Calculated properties

a-Al₀.₆₁Si₀.₃₉O₁.₃₆₂N₀.₂₂₂ by HSE06 (remark: a learned potential made the glass) -> calculated bandgap energy with band tails included 4.559 eV
amorphous 52.7In₂O₃-27.5ZnO-19.8HfO₂ (mol%) by r2SCAN with HSE06's shift (remark: a learned potential made the glass) -> refractive index at 633 nm 2.109
amorphous 65.9HfO₂-17.6La₂O₃-16.5SiO₂ (mol%) by r2SCAN+rVV10 (remark: a learned potential made the glass) -> volumetric mass density 7.423 g cm⁻³, elastic modulus (E) 115.514 GPa, average cation coordination 6.208, average bond length 2.197 Å, formation energy E_f -3.659 eV/atom
a-Si₆₂C₃₈ (ρ = 2.555 g/cm³) by r2SCAN+rVV10 (remark: a learned potential made the glass; this method failed its lab check; its conductivities tend to be low) -> κAF(100 K) 0.436 W/mK, κAF(150 K) 0.656 W/mK, κAF(200 K) 0.801 W/mK, κAF(250 K) 0.895 W/mK, κAF(400 K) 1.03 W/mK, κAF(500 K) 1.07 W/mK